{"formula": "SiO₂(101) (α-cristobalite, 4.9 single silanols/nm²)", "case": "band of the rock of CH2 bonded to C and O (mixed with the O-C stretch of CH2 bonded to C and O; the 2nd highest in wavenumber of 3 such; one mode per cell) at the reacting site after the step O-HfCl3* + glycol → O-HfCl2(OCH2CH2OH)* + HCl (earlier: HfCl4 binds at O-H and loses Cl as HCl), 1.6 nm² cell", "xc": "r2SCAN+rVV10", "remark": "not checked against measurements; the product may have lower forms", "absolute IR intensity A per cell (E-field perpendicular to the surface) [km/mol]": 1.3}
{"formula": "Ga3AlP4", "sg": "P-43m", "case": "Y on Ga's site, an ordered alloy", "xc": "HSE", "single stable charge state of the dopant [e]": 0.00}
{"formula": "V2N", "sg": "P-31m", "case": "dissolved Ti, rich limits set by the pure elements or spontaneous vacancies, ignoring other compounds", "xc": "RPBE on r2SCAN geometries", "remark": "the same calculation in r2SCAN missed its lab check; this route is in doubt", "equilibrium activation energy for diffusion by the V vacancy mechanism, relative to its most stable site (V-rich limit) [eV]": 4.93, "activation energy for V-vacancy-mediated diffusion at equilibrium under N-rich conditions, referenced to the most stable site [eV]": 3.66}
{"formula": "the reaction Ti(CH3)Cl3(g) → 1/4 TiC(s) + 3/4 TiCl4(g) + 3/4 CH4(g)", "xc": "RPBE//rev-vdW-DF2", "remark": "this method missed its lab check, putting depositions too far uphill", "reaction energy from total electronic energies [eV]": -0.76, "Δ_rG at 200 °C, p_i = 1 bar for every gas [eV]": -0.90, "Δ_rG at 300 °C, p_i = 1 bar for every gas [eV]": -0.92, "Δ_rG at 400 °C, p_i = 1 bar for every gas [eV]": -0.95}
{"formula": "yttrium at the Σ13 (431)[1̄11] symmetric tilt boundary of body-centered cubic Mo", "case": "one solute atom per 1.01 nm²", "xc": "RPBE", "remark": "only its sign in r2SCAN was checked against measurements", "change in ideal work of separation per segregant atom, Rice-Wang thermodynamic model, segregant remaining at its as-fractured site (negative if embrittling) [eV]": -0.95}
{"formula": "the reaction CH2C(O)CHC(CH2)O* + O* → CH2C(O)CHC(CH)O* + OH* on Pt(111)", "xc": "optB88-vdW//rev-vdW-DF2", "remark": "not checked against measurements", "reaction energy E_rxn, non-interacting separate adsorbates [eV]": 0.20}
{"formula": "reaction NbI₅* → NbI₄* + I* on Si-terminated NbSi₂(101̄2) precovered with 6.5 CH₃ per nm²", "case": "1.53 nm² cell", "xc": "harmonic transition-state theory on optB88-vdW//rev-vdW-DF2", "remark": "the same calculation in rev-vdW-DF2 missed its lab check on clean surfaces' barriers; the surface itself rearranges; includes a transfer of charge that depends on the cell, and is probably overstated; the barrier may be far too high, as the path may not begin at the reactant's lowest pose; the layer rearranges into a higher form than its reference, and a lower one may exist; may include a further rebuilding of the surface; may be too fast, as any rise to the separated fragments isn't counted", "log10(k_f/s⁻¹) at 200 °C": -13.5, "log10(k_f/s⁻¹) at 300 °C": -9.2, "log10(k_f/s⁻¹) at 400 °C": -6.2}
{"formula": "alpha-GaN", "case": "complex of As substituting for N and Mg substituting for Ga, charge 0, spin 1/2, about C3v symmetry, nucleus: N with 4 Ga at 1.94 to 1.96 Å, 3.32 Å from the atom with the most spin, mean of 3 alike", "xc": "PBEsol on HSE06 geometries", "¹⁴N Fermi contact hyperfine constant [MHz]": 4.89, "¹⁴N anisotropic hyperfine constant b (A∥ = a + 2b) [MHz]": 2.41, "quadrupolar coupling constant C_Q for nitrogen-14 [MHz]": 0.41, "net unpaired spin inside the atomic Voronoi polyhedron [electrons]": 0.047}
{"formula": "Mg-doped Si (Fd-3m, 3.12 at.% substitutional Mg, 1.5×10²¹ cm⁻³)", "case": "periodic array of neutral dopants, at the undoped r2SCAN lattice, no spin-orbit coupling", "xc": "LAK on r2SCAN geometries", "remark": "not checked against measurements; its carriers are neither clearly free nor bound; the valence band edge is ill-defined", "calculated VBM-referenced mean energy of the in-gap impurity band (IB) for minority spin [eV]": 0.21, "calculated offset from the valence band maximum to the lower edge of the minority-spin in-gap dopant band [eV]": -0.04, "calculated in-gap impurity band (IB) upper edge for minority spin (VBM = 0) [eV]": 0.59, "minority-spin in-gap impurity band filling [%]": 43, "Mg character of the minority-spin in-gap impurity band [%]": 6, "weight of the minority-spin in-gap impurity band on the neighbors of Mg [%]": 41}
{"formula": "AlAs (110) surface, otherwise clean", "case": "reaction Cl* → Cl(g) (desorption of a radical) at a surface Al atom, a neighbouring As bears nothing, 1.36 nm² cell", "xc": "HSE06-D3(BJ)//r2SCAN+rVV10", "remark": "not checked against measurements", "E_des [eV]": 3.12}
{"formula": "HfZrO4", "sg": "Pc", "case": "Ta on Hf's site, net spin 0 μB at charge +1 and 1 μB at charge 0", "xc": "DD-r2SCAN", "remark": "the carrier changes its orbital on the way; from an extrapolated curve; such barriers missed their lab check, and real ones can be far lower", "classical electron-capture energy barrier from the crossing of the configuration-coordinate curves, initial charge +1 [eV]": 0.05}
{"formula": "non-crystalline Zr₂Al₂O₇", "case": "reaction Zr-O + HCl → Zr-Cl + H-O of one molecule with one Zr-O bond, at one 2.32 Å bond picked as typical, with the attacked Zr bonded to 8 O, and the leaving O to 2 Al and 2 Zr at angles of 95°, 97° and 107° to the bond, before the molecule comes", "xc": "r2SCAN+rVV10", "remark": "a learned potential made the glass", "q_Bader(attacked Zr) [e]": 2.69, "Bader charge on the leaving O atom [e]": -1.51}
{"formula": "amorphous multicomponent oxide with In, Ga and Zn cations in a mole ratio of 2:1:3", "case": "O atom (bonded to 1 Ga and 2 Zn; 1.79 Å from the defect) at interstitial H (charge -1; as a hydroxyl; nearest metals Zn at 2.4 Å, Ga at 2.4 Å, Zn at 2.4 Å, Zn at 2.7 Å and Ga at 3.1 Å)", "xc": "r²SCAN", "remark": "not checked against measurements; a learned potential made the glass; it may ionize in a larger cell; metals trap two of the electrons, and in HSE06 such forms are almost never as stable as charge +1; without the cell's charged background, about 0.2 eV higher per unit of positive charge; with the core hole its sign may differ", "O 1s binding energy shift in the initial-state approximation, relative to the O mean in the pristine film [eV]": 0.45, "change in the atom's initial-state O 1s binding energy on introducing the defect [eV]": 0.61}
{"formula": "monoclinic Ga₂O₃", "case": "Cd substituting for Ga, on the Ga site with 6 O neighbours at a mean 2.00 Å, net spin 2 μB at charge +1 and 1 μB at charge 0", "xc": "HISS", "remark": "such values missed their lab check", "E(q = +1, R_eq of q = 0) − E(q = +1, R_eq of q = +1) [eV]": 1.02, "Huang–Rhys factor for lattice relaxation after the charge-state change 0 → +1, evaluated in charge state +1": 29, "effective phonon energy at charge +1, +1/0 configuration coordinate [meV]": 29, "E(q = 0, R_eq of q = +1) − E(q = 0, R_eq of q = 0) [eV]": 1.41, "Huang–Rhys factor for lattice relaxation after the charge-state change +1 → 0, evaluated in charge state 0": 35, "effective phonon energy at charge 0, +1/0 configuration coordinate [meV]": 35}
{"formula": "wurtzite MgO alloyed with Zn, 8 Zn for Mg in 16 formula units", "case": "one quasi-random cell, stress-free", "xc": "HSE06 on r2SCAN+rVV10 geometries", "remark": "not checked against measurements; the wurtzite cell's phonons weren't tested", "total energy referenced to the rock-salt polymorph [meV per formula unit]": -41.0}
{"formula": "zinc-blende ZnTe", "case": "Ag in an interstitial position", "xc": "HSE", "remark": "a lower state may be missing; this method missed its lab check", "most positive stable charge [e]": 1}